Calculated properties

baddeleyite (ZrO₂), Cl_O-V_O associate, charge -2, spin 1/2, on the O site with 4 Zr at a mean 2.21 Å and the O site with 3 Zr at a mean 2.09 Å, about C1 symmetry, nucleus: Zr with 7 O at 2.05 to 2.40 Å, 5.65 Å from the atom with the most spin / r2SCAN on HSE06 geometries (remark: not checked against measurements) / e²qQ/h (⁹¹Zr): 23.8 MHz